DFT results

Within r2SCAN+U, CuMgPdF₆ (space group P4₂nm) is found to have a net spin moment of 0.0 μB per atom.
CuFeBr₄ (space group I4̄) was studied in r2SCAN+U+rVV10, where its hole effective mass m_h* in the (001) plane equals 5.8 mₑ and its hole effective mass along the c axis equals 7.6 mₑ.
SrAg₂HfF₈ (space group Pmmm) was studied in r2SCAN+SOC, where its hole-band spin splitting equals 0.00 meV, its linear spin-splitting coefficient for holes equals 0.00 eV Å, its spin splitting of the conduction band equals 0.00 meV and its spin-splitting coefficient α_CB equals 0.00 eV Å.
Within r²SCAN, YZr2P3 (space group Immm) is found to have a mean atomic volume of 20 Å³/atom.
SrPbCdO₂Br₂ (space group Cm) was studied in r2SCAN shifted to the HSE06 gap, where its refractive index in the long-wavelength limit equals 2.05, its high-frequency dielectric constant equals 4.19, its optical constant n at 589 nm equals 2.11, its long-wavelength birefringence equals 0.045, its refractive-index anisotropy at 589 nm equals 0.049 and its Abbe number equals 21.
Ba₃Ag₄Al₄ (space group I4̄3m) was studied in r²SCAN, where its mean atomic volume equals 26 Å³/atom.
Within r²SCAN, La₄IrPd₂ (space group C2/m) is found to have a R(450 nm) of 42 %, a R(550 nm) of 48 %, a R(633 nm) of 50 % and a R(650 nm) of 51 %.
Within r²SCAN, SmPt2Si2 (space group P4/nmm) is found to have a modulus of rigidity of 51.4 GPa, an E-modulus of 140 GPa, a Poisson's ratio (μ) of 0.36, a mass per unit volume of 11.3 g/cc, a B of 164 GPa and an elastic anisotropy index Aᵁ of 1.7.
Within r²SCAN, YbNi₃Ga₂ (space group P6/mmm) is found to have a DOS at E_F of 0.90 per eV per atom.
Rb2TeF7 (space group C2/c) was studied in r2SCAN shifted to the HSE06 gap, where its refractive index in the long-wavelength limit equals 1.59, its high-frequency dielectric constant equals 2.52, its optical constant n at 589 nm equals 1.46, its long-wavelength birefringence equals 0.036, its refractive-index anisotropy at 589 nm equals 0.146 and its energy at which direct absorption first reaches 1 per micrometre equals 1.70 eV.
Zr₅SbAs₂ (space group I4/mcm) was studied in r²SCAN, where its ΔH_f equals -1.1 eV per atom.
Ba₂AgSn₆ (space group P3̄m1) was studied in r²SCAN, where its calculated bandgap energy equals 0.0 eV.